DFT results

According to DFT-r2SCAN, chromium segregated at the Ru(0001)∥Si-terminated 3C-SiC(111) coincidence interface (site of lowest segregation energy, one solute atom per 0.76 nm², near-coincidence match of 4:3 surface cells, in-plane rotation 30°, misfit accommodated by straining SiC 1.4% and 1.4%) (remark: an idealized interface, with no sites tried inside the SiC) has a d_min(Cr-C) at the Cr solute of 2.46 Å, a d_min(Cr-Ru) at the Cr solute of 2.67 Å, a d_min(Cr-Si) at the Cr solute of 2.73 Å, a Cr solute charge from Bader analysis of 0.91 e, a magnetic moment of the Cr solute (Hirshfeld) of 2.63 Bohr magnetons and a Voronoi atomic volume of segregated Cr of 14.3 Å3.